We ran r2SCAN+rVV10 on a surface O atom (bonded to H and 2 Al; level with the adsorbate-free surface's top heavy atom) beside reacted HBr (split into Br (on Al) and H (on O)) on Al2O3 (amorphous, bare surface) (coverage 0.90 per nm²) (remark: one small patch, and a learned potential made the glass; other products may be lower) and found that its r(O-H) is 0.96 angstrom, its length of the shortest oxygen–aluminum bond is 1.82 angstrom and its d_max(O–Al) is 1.90 angstrom.